Formula  System  Method  Remark  Result
MoF5/SiH4/H2 thermal ALD of MoSi2 on Mo/Si-terminated tetragonal MoSi2(110)  doses: 10 Pa for 2 s then 100 Pa for 10 s then 100 Pa for 10 s, with 5 s purges  a mean-field microkinetic model on rev-vdW-DF2 (worse than guessing on published processes)  this model missed its lab check; growth from the precursor alone may be false; some by-products' volatility is assumed; by-products leave only because the model's crowding weakens their binding; self-limited growth; the amount may depend on the film's assumed reach  net Mo growth per cycle (200 °C) 3.8 atoms/nm²; net Si growth per cycle (200 °C) 7.7 atoms/nm²; net Mo growth per cycle (300 °C) 5.1 atoms/nm²; net Si growth per cycle (300 °C) 10 atoms/nm²; net Mo growth per cycle (400 °C) 12 atoms/nm²; net Si growth per cycle (400 °C) 24 atoms/nm²
thermal ALD of Mo5Si3 on Si-terminated Mo5Si3(110) from MoH2Cp2, then SiHCl3, then H2  doses: 10 Pa for 2 s then 100 Pa for 10 s then 100 Pa for 10 s, with 5 s purges  a mean-field microkinetic model on RPBE//rev-vdW-DF2 (worse than guessing on published processes)  this model missed its lab check; the model has no sink for the precursor's carbon, so any that stays limits growth; some by-products' volatility is assumed; no growth of Mo5Si3, with solid C favoured; that may be false, as this functional puts deposition too far uphill  net Mo growth per cycle (100 °C) 0.00 atoms/nm²; net Si growth per cycle (100 °C) 0.00 atoms/nm²; net Mo growth per cycle (200 °C) 0.00 atoms/nm²; net Si growth per cycle (200 °C) 0.00 atoms/nm²; net Mo growth per cycle (300 °C) 0.00 atoms/nm²; net Si growth per cycle (300 °C) 0.00 atoms/nm²
thermal ALD Mo2N from MoO2Br2 + (CH3)2NNH2 (in that order) on Mo/N-terminated β-Mo2N(001)  doses: 10 Pa for 2 s then 100 Pa for 10 s, with 5 s purges  a mean-field microkinetic model on optB88-vdW//rev-vdW-DF2 (worse than guessing on published processes)  this model missed its lab check; the model lacks some of a nitride's states, so a lack of growth may be false; saturation is unsure, as dense layers rebuild the surface; no growth of Mo2N, with solid MoO2 favoured; that may be false, as this functional puts deposition too far uphill  net Mo growth per cycle (100 °C) 0.00 atoms/nm²; net N growth per cycle (100 °C) 0.00 atoms/nm²; net Mo growth per cycle (200 °C) 0.00 atoms/nm²; net N growth per cycle (200 °C) 0.031 atoms/nm²; net Mo growth per cycle (400 °C) 0.13 atoms/nm²; net N growth per cycle (400 °C) 0.13 atoms/nm²
two-step molybdenum thermal ALD on a Mo(321) substrate with a MoO2(acac)2–N2H4 pulse sequence  doses: 10 Pa for 2 s then 100 Pa for 10 s, with 5 s purges, acac: acetylacetonate  a mean-field microkinetic model on rev-vdW-DF2 (worse than guessing on published processes)  this model missed its lab check; every site acts as a step edge in the model; the precursor already loosens a ligand as it lands; the model has no sink for the precursor's carbon, so any that stays limits growth; saturation is unsure, as dense layers rebuild the surface; self-limited growth, with solid C favoured  net Mo growth per cycle (400 °C) 0.28 atoms/nm²